DFT results

crystal	case	method	remark	0 K dissociation energy [eV]
breakup of the free negative ion PH2(SH)⁻ into PH(SH) and H⁻ fragments	-	ωB97M-V//ωB97X-D3(BJ)	not checked against measurements	2.46
the gas-phase dissociation HfCl3(OEt)⁻ → HfCl2(OEt) + Cl⁻	-	ωB97M-V//ωB97X-D3(BJ)	not checked against measurements	2.34
dissociation of gaseous Ru(OH)3⁻ into Ru(OH)2⁻ and OH	-	ωB97M-V//ωB97X-D3(BJ)	not checked against measurements; a ground state's spin is unsure	2.84
gas-phase dissociation TaF4(SMe)⁻ → TaF3(SMe) + F⁻	-	ωB97M-V//ωB97X-D3(BJ)	not checked against measurements	4.01
gas-phase dissociation SiMeI⁻ → SiMe⁻ + I	-	ωB97M-V//ωB97X-D3(BJ)	not checked against measurements	3.46
gas-phase dissociation Ru(CO)4(SMe2)⁻ (in loosely held pieces) → Ru(CO)4⁻ + Me2S	-	ωB97M-V//ωB97X-D3(BJ)	not checked against measurements	0.27
the gas-phase dissociation SiCl(NMe2)⁻ → SiCl⁻ + NMe2	-	ωB97M-V//ωB97X-D3(BJ)	not checked against measurements	3.10
the gas-phase dissociation MoO2(NH2)⁻ → MoO2⁻ + NH2	-	ωB97M-V//ωB97X-D3(BJ)	not checked against measurements	3.81
[Al(OH2)]⁺ → [H2O]⁺ + Al (gas phase)	-	ωB97M-V//ωB97X-D3(BJ)	not checked against measurements	7.97
the gas-phase dissociation MeNHNH2⁺ → NH2NHCH2 + H⁺	parent molecule: methylhydrazine	ωB97M-V//ωB97X-D3(BJ)	not checked against measurements	9.87
the gas-phase dissociation CuF2⁻ → CuF + F⁻	-	ωB97M-V//ωB97X-D3(BJ)	not checked against measurements	3.76
gas-phase dissociation LaMe2(OH)⁻ → LaMe(OH) + CH3⁻	-	ωB97M-V//ωB97X-D3(BJ)	not checked against measurements	3.14